Computed values

compound  symmetry  system  theory  remark  result
polar orthorhombic (Pca21) ZrO2 with Al on 6.25% of the cation sites and Ta on 6.25% of the cation sites  -  (001) film at 0% biaxial strain, one quasi-random Zr28Al2Ta2O64 cell, uniform polarization reversal through the tetragonal structure  r²SCAN  not checked against measurements  E_reversed − E_initial (dopants fixed in place) 2.6 meV per formula unit; spontaneous polarization P_s (half the switched charge along c) 43.9 μC cm⁻²
hexagonal TiB2  P6/mmm  Os_B defect, rich limits set by the pure elements or spontaneous vacancies, ignoring other compounds  r²SCAN  not checked against measurements; may not be converged with the cell's size  solution energy of Os under Ti-rich conditions, relative to bulk Os 6.52 eV; solution energy of Os under B-rich conditions, relative to bulk Os 8.20 eV
bilayer of boron phosphide on MoSSe (S-Mo-Se from the bottom) in AbA Cb stacking  -  sites lettered from the bottom, anions in capitals, strained to a common lattice  optB86b-vdW  not checked against measurements  VBM energy with the top-side vacuum level set to zero -5.107 eV; conduction band minimum relative to the top vacuum level -4.407 eV
the reaction SiO* → O* + Si* on Si-terminated Mo3Si(110) precovered with 17.7 Si per nm²  -  1.35 nm² cell  rev-vdW-DF2  this method missed its lab check on clean surfaces' barriers; the barrier may be too high, as the path starts above the reactants' lowest state; the search may have missed a lower arrangement of the layer  apparent activation barrier, referenced to the gas-phase reactant -1.82 eV; ΔΔE_TS (covered − clean, each vs. gas phase) 0.15 eV
bare wz-ZnO(10-10)  -  recoil ejection of Zn from the surface, kick along the outward normal to the Zn atom, which has 4 Zn-O bonds to the surface and lies 0.84 Å below the highest atom, 1.34 nm² cell at 0 K  HSE06 on r2SCAN geometries  not checked against measurements  E_removal (neutral Zn to infinite separation, unrelaxed) 7.73 eV
Ni substituting for Cu at the coincidence interface of Al-terminated θ-CuAl2(001) with Ta-terminated WC-type TaN(0001)  -  substituting for Cu 3.1 Å from the interface plane, one solute atom per 1.08 nm², matched at 3:15 surface cells, rotated by 15°, TaN strained by 0.1% and -3.7%  r²SCAN  not checked against measurements; an idealized interface, with no sites tried inside the TaN  bulk-to-segregation-site energy difference for the solute, substitutional in bulk CuAl2 as reference (negative = exothermic segregation) 0.11 eV
B1 MgO  -  Pd_Mg defect, net spin 0 μB at charge +2 and 1 μB at charge +1  r²SCAN  this method missed its lab check  transition level ε(+2/+1) measured from the VBM 1.10 eV; transition level ε(+2/+1) measured down from the CBM 4.59 eV
bare amorphous Al2O3  -  one impact of a neutral 35 eV Ar atom, incident along the normal, on a line that passes 0.79 Å from O 0.6 Å below the top and 0.88 Å from Al 1.2 Å below the top, slab at 0 K, depths below the host's highest atom, negative above it  r2SCAN molecular dynamics  one trajectory, not a mean; a learned potential made the glass  substrate kinetic energy E_k at 42.8 fs 19.17 eV; substrate kinetic energy E_k at 66.4 fs 14.84 eV; substrate kinetic energy E_k at 109.7 fs 14.21 eV; substrate kinetic energy E_k at 130.4 fs 11.90 eV; substrate kinetic energy E_k at 149.7 fs 12.10 eV; substrate kinetic energy E_k at 191 fs 12.31 eV
tetragonal HfSiO4  I41/amd  (V_Hf + Si_Hf) complex, charge -1, spin 1/2, about C1 symmetry, nucleus: O with 1 Si at 1.63 Å and 2 Hf at 2.11 to 2.32 Å, 2.78 Å from the atom with the most spin  HSE06  -  principal component of A(¹⁷O) with the smallest absolute value -0.28 MHz; principal component of A(¹⁷O) with the second-largest magnitude -0.41 MHz; ¹⁷O HFC principal value A_ii (greatest in magnitude) -14.9 MHz; core-polarization contribution to the ¹⁷O isotropic hyperfine coupling constant 3.77 MHz
reaction Cu(acac)2* → Cu(acac)* + acac* on the Al-terminated θ-CuAl2(001) surface predosed with 2.7 CH3CH(CH2)CH3 per nm²  -  1.83 nm² cell, acac: acetylacetonate  optB88-vdW//rev-vdW-DF2  the same calculation in rev-vdW-DF2 missed its lab check on clean surfaces' barriers; the surface itself rearranges; the layer rearranges into a higher form than its reference, and a lower one may exist; it may split as it lands; the search may have missed a lower arrangement of the layer  E_TS − E_IS, with the adsorbed reactant as initial state 0.33 eV
In-Ga-Zn oxide (amorphous, 1:3:2 metal atomic ratio)  -  O atom (bonded to 1 In, 1 Ga and 2 Zn; 3.69 Å from the defect) at an O vacancy (charge +2; the missing O was bonded to 2 In, 1 Ga and 1 Zn; nearest metals Zn at 2.2 Å, In at 2.3 Å, In at 2.3 Å, Ga at 2.9 Å and Ga at 3.2 Å)  r²SCAN  not checked against measurements; a learned potential made the glass; without the cell's charged background, about 0.2 eV higher per unit of positive charge; with the core hole its sign may differ  O 1s binding energy shift in the initial-state approximation, relative to the O mean in the pristine film 0.39 eV; initial-state oxygen 1s core-electron binding energy minus that of the same atom without the defect 0.07 eV
gaseous RhF  -  name: rhodium monofluoride  binary-encounter-Bethe (BEB) theory on Hartree-Fock orbitals with an ωB97M-V threshold  not checked against measurements  total electron ionization cross section at 10 eV 0.0885 Å²; total electron ionization cross section at 12 eV 0.433 Å²; total electron ionization cross section at 15 eV 1.21 Å²; total electron ionization cross section at 20 eV 2.69 Å²
cubic GaP  -  Au_Ga defect, charge -2, atom: Ga with 4 P at 2.31 to 2.38 Å, 3.8 Å from the defect  r²SCAN  -  ground-state Bader charge of Ga 0.79 e; change in Ga Bader charge relative to the perfect crystal -0.01 e
Si–N bond cleavage in the silicon nitride cluster model Si(NHSiH3)(NH2)2-NH2 by HF with HCl in aqueous solution  -  3 further explicit waters, etchant at 1 mol/L, its parts already together, associative path  ωB97M-V/C-PCM//B3LYP-D4  this method missed its lab check; in ωB97M-V/SMD it lies below a neighboring minimum, so is no barrier from that side  Gibbs free energy change from the isolated reactants to the second transition state (involving 2 H transfers) at 25 °C -50.5 kJ/mol
Ga on Hf's site near the interface of amorphous HfO2 on amorphous InGaZnO4  -  0.6 Å into the amorphous HfO2 from interface 2, at a site bonded to 8 O  r²SCAN  one site in one model; shallow levels aren't counted  preferred charge state for a Fermi level at the valence band top of amorphous InGaZnO4 1 e; q(E_F = E_CBM), a-InGaZnO4 -1 e
α-cristobalite SiO2(101) surface with 4.9 single silanols/nm²  -  etch step (*NH)SiF2(CH3) + HF(g) + NH3(g) → *NH2 + NH3(g) + SiF3(CH3)(g) (HF breaking the last Si-N back bond, with NH3 as the proton's relay), 1.63 nm² cell  rev-vdW-DF2//r2SCAN+rVV10  not checked against measurements  ΔE_rxn with reactants and products at infinite separation -0.41 eV; ΔE_r for the most favorable site identified (isolated reactants → isolated products) -0.64 eV; E(adsorbed products) − E(separated reactants) -1.12 eV